non-crystalline HfO₂ with an areal fluorine density of 6.7 atoms nm⁻², reaction MoCl5 → MoCl4* + Cl* at a full inhibitor layer of (dimethylamino)trimethylsilane (bound by SiMe3(NMe2) + F* → C2H6N* + SiC3H9F; 2.5 per nm²), 1.19 nm² slab cell, gas phase at 10 Pa | transition-state theory on HSE06-D3(BJ)//r2SCAN+rVV10 (remark: not checked against measurements; one patch of a glass that a learned potential made; the slab has a lower form; with estimated vibrations) | log10 of the rate constant from the adsorbed state in s⁻¹ at 400 °C: 4.7
bare Cu(111), reaction RuO4 → RuO3* + O* at a full inhibitor layer of octylphosphonic acid (bound by OctPO3H2 → PC8H18O3* + ½ H2; 5.4 per nm²), 1.48 nm² cell, gas at 10 Pa | transition-state theory on optB88-vdW//r2SCAN+rVV10 (remark: not checked against measurements; a higher saddle may lie on the way; the inhibitors move aside, over an unknown barrier; with estimated vibrations) | log10 of the rate constant from the adsorbed state in s⁻¹ at 250 °C: -10.0
clean (110) surface of tungsten, reaction [C2H5S]* + HfCp(NMe2)3 → NMe2* + [C2H5S]Hf(C5H5)(NMe2)2 (HfCp(NMe2)3 = (cyclopentadienyl)tris(dimethylamido)hafnium) at a full inhibitor layer of ethanethiol (bound by EtSH → C2H5S* + ½ H2; 6.1 per nm²), 1.48 nm² slab cell, gas phase at 10 Pa | transition-state theory on rev-vdW-DF2//r2SCAN+rVV10 (remark: not checked against measurements; from a constrained structure, not a true saddle; with estimated vibrations) | log10 of the rate constant from the adsorbed state in s⁻¹ at 250 °C: -54.1
(0001)-oriented Ru with a (2×2) superstructure of hcp-bound O (one O per four surface Ru atoms), reaction MoO2Cl2 → MoO2Cl* + Cl* at a full inhibitor layer of butanethiol (bound by BuSH → C4H9S* + ½ H2; 5.7 per nm²), 1.76 nm² slab cell, gas phase at 10 Pa | transition-state theory on optB88-vdW//r2SCAN+rVV10 (remark: not checked against measurements; from a constrained structure, not a true saddle; the inhibitors move aside, over an unknown barrier; the top may be a constrained point on the way into the layer; with estimated vibrations) | log10 of the rate constant from the adsorbed state in s⁻¹ at 400 °C: -1.6
clean TiN(100), reaction [C3H4F3S]* + Ru(tmm)(CO)3 → [C3H4F3S]Ru(tmm)(CO)2* + CO (Ru(tmm)(CO)3 = tricarbonyl(trimethylenemethane)ruthenium) at a full inhibitor layer of CF3C2H4SH (bound by CF3C2H4SH → C3H4SF3* + ½ H2; 5.6 per nm²), less one molecule per cell,, 1.78 nm² slab cell, gas phase at 10 Pa | transition-state theory on optB88-vdW//r2SCAN+rVV10 (remark: not checked against measurements; from a constrained structure, not a true saddle; its electronic state is in doubt; with estimated vibrations) | log10 of the rate constant from the adsorbed state in s⁻¹ at 250 °C: -33.3
methylated amorphous SiO2 (a model of SiOCH), with 2.8 Si-CH3 and 1.4 OH per nm², carrying the product of O-H* + Mo(cht)(CO)3 → O-Mo(CO)3(cht·H)*, reaction Mo(CO)3(cht·H)* + H2 → Mo(CO)2(cht·H)(H2)* + CO, 1.45 nm² slab cell, gas phase at 10 Pa | transition-state theory on optB88-vdW//r2SCAN+rVV10 (remark: not checked against measurements; an unconfirmed saddle; one patch of a glass that a learned potential made; the ligand could probably leave far faster unaided; the precursor's own reaction is doubtful; the slab may have a lower form; with estimated vibrations) | log10 of the rate constant from the adsorbed state in s⁻¹ at 250 °C: 0.9